Calculated properties

Task: estimate the mBEEF result for monoclinic W4ReS9Te in Cm.
Answer: calculated E_gap 0.00 eV

Q: What does BLYP give for Na substituting for K (next to 3 Bi and 6 K) in RbK2Bi in P-6m2 (1 in 12) (remark: doubtful: it includes the strain energy of another functional's geometry)?
A: The substitution energy is 0.02 eV.

Task: estimate the DFT-LDA result for Al on the Hg site in a sheet of HgI2 (1 out of 8) (remark: doubtful).
Answer: workfunction 4.94 eV

Task: estimate the DFT (PBEsol) result for a neutral O vacancy in SrLa2RuO6 in R-3 (30-atom cell).
Answer: total spin moment per cell 6 Bohr magnetons and maximum local spin moment 1.254 Bohr magnetons

Task: estimate the DFT (r2SCAN) result for As on the O site (3-fold site) in sodalite-type Ca4Al6O13 (1 out of 26).
Answer: unit-cell edge length a 8.846 Å, mean distance between the dopant and its 2 nearest neighbours 2.374 Å and per-atom volume change ΔV/V_0 1.728 %

Task: estimate the hybrid DFT (HSE06) result for tetragonal AlGaPAs in I-4m2 (remark: doubtful: it includes the strain energy of another functional's geometry).
Answer: mixing energy relative to Al2PAs and Ga2PAs in the P4/mmm structure 4.498 meV/atom

Task: estimate the r2SCAN+D3(BJ) result for monoclinic InGa2TeSe2 in Cm.
Answer: formation energy -0.56 eV atom⁻¹

Q: What does DFT (PBEsol) give for the (110) surface of tetragonal Rh2Pt3 in I4/mmm (film thickness 3.9 Å)?
A: The workfunction is 5.72 eV.

Q: What does SevenNet-0 (machine-learned potential) give for the (010) surface of monoclinic YWN3 in C2/m (film thickness 7.1 Å)?
A: The surface energy is 0.95 J m-2.

Task: estimate the DFT (PBEsol) result for the (001) surface of tetragonal LaPd4Ge2 in P42/mnm (film thickness 3.9 Å) (remark: doubtful).
Answer: mean density of states in a window of roughly ±0.2 eV centred on E_F 0.954 states/eV per atom

Task: estimate the DFT (r2SCAN) result for orthorhombic Cs2Pt3S4 in Fmmm.
Answer: formation energy -0.90 eV atom⁻¹

Task: estimate the DFT-LDA result for the (001) surface of TiVGe in P4/nmm (14.0 Å film).
Answer: net magnetic moment μ 0.00 μ_B/atom